First-principles data

Calculations on the (100) surface plane of Fr2AsOF5 (#107) (9.5 Å thick) with SCAN yield an electron affinity of 2.17 eV.

Calculations on the (110) surface plane of KNaPdSe2 (#36) (14.3 Å thick) with r²SCAN yield an electron affinity of 3.69 eV.

Calculations on the (11-20) surface of WMoAl2N4 (P3m1) (6.0 Å film) with r²SCAN yield an electron affinity of 3.51 eV.

Calculations on a sheet of Sb2Te3 (P-3m1) (1 layer) with HSE06+D3 yield an electron affinity of 4.14 eV.

With HSE06, we obtain for the (101) surface plane of K2OsO2Cl4 (#139) (16.3 Å thick) an electron affinity of 3.82 eV.

With mBEEF, we obtain for the (010) surface plane of CdHg2Se3 (#9) (19.5 Å thick) an electron affinity of 5.20 eV.

With r2SCAN+D3(BJ), we obtain for the (100) surface plane of GaAl2N3 (#12) (18.5 Å thick) an electron affinity of 2.31 eV.

With LDA, we obtain for the (100) surface plane of BaAl2S4 (barium aluminum sulfide) (#97) (7.7 Å thick) an electron affinity of 3.24 eV.

Calculations on the (110) surface plane of BaTiO3 (barium titanium oxide) (#15) (15.1 Å thick) with optPBE-vdW yield an electron affinity of 2.12 eV. In experiments on BaTiO3 (P4mm), the electron affinity is 3.82 eV.

With r²SCAN, we obtain for the (001) surface of Si (C2/m) (12.5 Å film, hydrogen-capped) an electron affinity of 3.72 eV.

Calculations on the (001) surface of La3PAs2 (Immm) (12.9 Å film) with r²SCAN yield an electron affinity of 3.44 eV.

With r2SCAN+SOC, we obtain for the (10-10) surface of Cs2SnCl6 (P-3m1) (18.7 Å film) an electron affinity of 3.32 eV.